DFT results

DFT-PBEsol gives RhPt3Zn4 [P4/mmm] a formation energy of -0.53 eV per atom.

PET-MAD-S 1.6+D3(BJ) (machine-learned potential) gives In3GaTe2Se2 [R3m] a formation energy of -0.52 eV per atom.

DFT (LDA) gives Laves phase RbBi2 a formation energy of -0.33 eV per atom.

LAK gives W2VSi6 [C222] (remark: doubtful: it includes the strain energy of another functional's geometry) a formation energy of -0.23 eV per atom.

DFT-HSE06 gives LaMo2Si2C [P4/mmm] (remark: doubtful: it includes the strain energy of another functional's geometry) a formation energy of -0.53 eV per atom.

DFT-HSE06 gives TaPt [Pmma] (remark: doubtful: it includes the strain energy of another functional's geometry) a formation energy of -0.74 eV per atom.

MS0 predicts that SiC2P4 [Pn-3m] has a formation energy of 1.70 eV per atom.

PET-OMat-S (machine-learned potential) gives LuCoIrGe2 [I-4m2] a formation energy of -0.62 eV per atom.

DFT-r2SCAN predicts that Cu2HgSnSe2Te2 [Fmm2] has a formation energy of -0.25 eV per atom.

AM05 predicts that BeZn2CdSe4 [P-42m] (remark: doubtful: it includes the strain energy of another functional's geometry) has a formation energy of -0.63 eV per atom.

DFT-r2SCAN predicts that K2SCl4IBr [I4] has a formation energy of -1.07 eV per atom.

DFT-HSE06 predicts that Cu2SnS2Se [Imm2] has a formation energy of -0.43 eV per atom.

DFT-r2SCAN predicts that BaScAu2Ga2 [P-3m1] has a formation energy of -0.80 eV per atom.

MACE-MPA-0 (machine-learned potential) gives Ti2Au2C [R-3m] a formation energy of -0.59 eV per atom.

DFT-PBEsol gives NbCu2 [Immm] a formation energy of 0.11 eV per atom.

LAK predicts that In2SeBr4 [I4/mmm] has a formation energy of -0.68 eV per atom.

DFT-r2SCAN predicts that HgZn3S2Se2 [Pmm2] has a formation energy of -0.73 eV per atom.

DFT (LDA) predicts that Ni3Ag2Bi [P-6m2] (remark: doubtful: it includes the strain energy of another functional's geometry) has a formation energy of 0.24 eV per atom.

DFT-HSE06 predicts that Ca2VNi2 [C2/m] has a formation energy of -0.02 eV per atom.

DFT-PBEsol gives ZrNiSi [C2/m] a formation energy of -0.89 eV per atom.

DFT-HSE06 predicts that Mg6Au2Pd [P-3m1] (remark: doubtful: it includes the strain energy of another functional's geometry) has a formation energy of -0.48 eV per atom.

WC gives Mo2WAl9 [Fmmm] a formation energy of -0.21 eV per atom.

DFT-HSE06 gives Ga3AlP2Sb2 [Cmm2] a formation energy of -0.34 eV per atom.

DFT-HSE06 gives AgScSe2 [R-3m] a formation energy of -1.27 eV per atom.